crystal; space group; case; theory; remark; result
ordered Hf₀.₅Zr₀.₅O₂; Pc, monoclinic; (Ga_Hf + C_O) complex, polar orthorhombic phase, Hf and Zr in alternate (001) planes, charge 0, spin 1/2, on the O site with 2 Hf and 1 Zr at a mean 2.11 Å, about C1 symmetry, nucleus: Zr with 7 O at 2.08 to 2.24 Å, 3.1 Å from the atom with the most spin; DD-PBE0 on HSE06 geometries; "this charge is never the stable one; the isotropic part lacks core polarization"; Zr-91 spin-dipolar hyperfine constant A_dip (A∥ = A_iso + 2A_dip) -1.81 MHz
H_i defect in amorphous In-Si oxide, cation ratio In:Si = 14:1; -; model 1 (152 atoms/cell); HSE06 (relaxed in HSE06); "a learned potential made the glass; not checked against measurements; the RPA puts such levels lower in energy"; "charge transition level ε(+1/-1) below the CBM using the lowest-energy site of each charge state (-1 state restricted to the hydride) -1.19 eV; E_c − E(+1/-1), lowest-energy site for each charge state -1.19 eV"
α-cristobalite SiO₂(101) with a single-silanol density of 4.9 nm⁻²; -; "band of the symmetric Si-C stretch of CH3 bonded to Si (mixed with the symmetric Si-O stretch of O bonded to two Si; one mode per cell) at the reacting site before the step O-SiMe3* + ZrCp(NMe2)3 → O-Zr(C5H5)(NMe2)2* + SiMe3(NMe2) (earlier: SiMe3(NMe2) binds at O-H and loses NMe2 as HNMe2), lateral cell size 1.6 nm²"; rev-vdW-DF2; "such values missed their lab check in r2SCAN+rVV10; less sure, as it couples to atoms that were held"; wave number (harmonic) 579 1/cm
interstitial In atom in the vicinity of the a-HfO₂/a-InGaZn₄O₇ interface; -; 6.0 Å into the amorphous HfO2 from interface 1, bonded to 6 O at charge +3, bonded to 1 Hf + 3 O at charge +1; HSE06 hybrid DFT; one site in one model; "M_tot (spin) for charge state +2 1 Bohr magnetons; distance from the In atom to its nearest bonded neighbor, O, in the +2 charge state 2.130 angstrom; q_IAO(In), charge state +2 0.77 e; largest Hirshfeld atomic magnetic moment, on In, in charge state +2 0.35 Bohr magnetons"
SiO₂ with an underlying Si₃N₄ layer; -; "N atom (bonded to 3 Si at 1.85 to 1.87 Å and 1 Se at 1.93 Å; bonded to the added Se; 3.4 Å into the amorphous Si3N4 from the interface) at an N dangling bond (backed by two Si) with Se in place of the N (charge +2; 5.3 Å into the amorphous Si3N4 from the interface) in a stack"; HSE06 hybrid DFT; one small model of the interface; nitrogen partial atomic charge (IAO scheme, ground state) -0.94 e
Ru (ruthenium); P6₃/mmc, hexagonal; cleavage along a (0001) plane doped with Hf at Ru sites, Hf areal density 3.95 nm⁻², i.e. 1 per 4 in-plane primitive cells, uncharged cell, interlayer spacing 2.13 Å at the cut; PBEsol on rescaled r²SCAN geometries; not checked against measurements; relaxed W_sep (total for the two surfaces) 5.59 J m-2
Sb substituting for Ta in amorphous Cu₅₀Ta₅₀; -; mean of the per-site values; r2SCAN meta-GGA; "not checked against measurements; a learned potential made the glass; only 2 sites gave a value; sites were chosen for an easy hop of the host's atom"; "solute–vacancy binding energy for an adjacent Ta vacancy (positive = attraction) 0.32 eV; vacancy-mediated migration barrier into an adjacent Ta vacancy 0.37 eV"
silicon at the Σ13 (510)[001] symmetric tilt boundary of body-centered cubic W; -; area per solute atom of 0.77 nm²; RPBE; only its sign in r2SCAN was checked against measurements; Rice-Wang change in cleavage work per impurity atom (negative when embrittling), impurity at its minimum-energy site on either cleaved surface -0.85 eV
surface step SiH₃CH₃* → CH₃* + SiH₃* on Si-terminated C54-TiSi₂(111) with a preadsorbed Cl coverage of 10.3 nm⁻²; -; simulation cell of 1.36 nm² in the surface plane; rev-vdW-DF2; "the layer has a lower arrangement that the search missed; the barrier may be too high, as the path starts above the reactants' lowest state; the surface itself rearranges; counts from the reactant's rearranged layer; the top may be too high, as its layer is in a higher form than the reactant's; may include a further rebuilding of the surface"; "C-Si bond length in the transition state (breaking bond) 2.42 angstrom; TS imaginary mode frequency with a frozen slab (absolute value) 350 1/cm; q_ads(TS), net Bader charge -0.13 e; ZPE(TS) − ZPE(reactant state) -0.01 eV"
hydroxylated bixbyite In₂O₃(111) substrate with 3.4 × 10¹⁴ bridging OH groups/cm²; -; "O atom (in CH4GaO; bonded to H and Ga; accepting an H bond from O) of the adsorbed product of the step O-GaMe2* + H2O → O-GaMe(OH)* + CH4 (earlier: GaMe3 binds at O-H and loses Me as CH4), surface coverage 0.56 nm⁻²"; r²SCAN ΔSCF on r²SCAN+rVV10 geometries; "its lab check passed, but had no case like this; the product may have lower forms"; "O 1s BE (vs. E_vac of the adsorbate-free surface, one-point calibration to experiment) 536.08 eV; E_B(O 1s) − E_B(substrate O 1s) 2.21 eV; O 1s BE shift from the substrate line (initial-state part only) 0.39 eV; O 1s XPS shift due to final-state effects, measured from the substrate's own peak 1.82 eV"
Sr-Hf co-doped wurtzite AlN with 12.5% Sr and 12.5% Hf on the cation sites; -; fully relaxed, single Al₃₆Sr₆Hf₆N₄₈ SQS; r²SCAN+rVV10; not checked against measurements; "unit-cell parameter a 3.272 angstrom; c-axis lattice parameter 5.161 angstrom"
the reaction CH3CN* → CH2CN* + H* on Ni/Si-terminated NiSi(010) (axes b < a < c); -; -; optB88-vdW//rev-vdW-DF2; not checked against measurements; energy change of the surface reaction, each species adsorbed on its own 0.18 eV
hexagonal lanthanum oxide; P3̄m1, trigonal; Ti_La, net magnetization 1 μB (q = 0), 0 μB (q = -1), metastable geometry for q = 0; HSE06 hybrid DFT; "the spin is unsure; a lower electronic state was found; the host also self-traps holes; such energies were too low in their lab check"; E_em for hole capture at q = -1 (vertical, if radiative) 3.40 eV
gaseous Sb(NH2); -; name: amidoantimony; binary-encounter-Bethe (BEB) theory on G0W0 levels//ωB97X-D3(BJ); "this method missed its lab check; a ground state's spin is unsure"; maximum total EI cross section 8.12 Å²
β-silicon nitride; -; Tc_Si, M_tot = 1 μ_B at q = +2, M_tot = 2 μ_B at q = +1; r2SCAN meta-GGA; "one charge would lose its carrier to a band; from an extrapolated curve; such barriers missed their lab check, and real ones can be far lower"; Marcus hole-capture barrier, q = +1 0.22 eV
scission of surface-bound RhCl(PF₃)₂ into surface-bound RhCl(PF₃) and PF₃ on Rh(111) predosed with B to 23.5 atoms/nm²; -; simulation cell of 1.57 nm² in the surface plane; rev-vdW-DF2; "this method missed its lab check on clean surfaces' barriers; the layer has a lower arrangement that the search missed; the barrier may be far too high, as the path may not begin at the reactant's lowest pose; the surface itself rearranges; the search may have missed a lower arrangement of the layer"; transition-state level on the energy profile, with the gas-phase reactant as zero -3.10 eV